Calculated properties

[transition-state theory on HSE06-D3(BJ)//r2SCAN+rVV10] α-cristobalite SiO2(101) with 4.9 single silanols per nm², reaction B-O-H* + TiCl4 → B-O-TiCl3* + HCl (next cycle's ligand exchange; following O-H* + BCl3 → O-BCl2* + HCl and then O-BCl2* + H2O → O-BCl(OH)* + HCl and then O-BCl(OH)* + H2O → O-B(OH)2* + HCl; the grafted B is bonded to one O of the surface), 1.63 nm² cell (remark: r2SCAN+rVV10 missed its lab check on barriers): log10 of the rate of crossing the barrier in s⁻¹ (from the gas at 1 Torr, per free site, 100 °C) = -1.2, log10 of the rate of crossing the barrier in s⁻¹ (from the gas at 1 Torr, per free site, 200 °C) = -0.8, log10 of the rate of crossing the barrier in s⁻¹ (from the gas at 1 Torr, per free site, 300 °C) = -0.5, log10 of the rate of crossing the barrier in s⁻¹ (from the gas at 1 Torr, per free site, 400 °C) = -0.3, log10 of the rate constant of crossing the barrier in s⁻¹ (from the adsorbed state, 100 °C) = 2.8, log10 of the rate constant of crossing the barrier in s⁻¹ (from the adsorbed state, 200 °C) = 5.0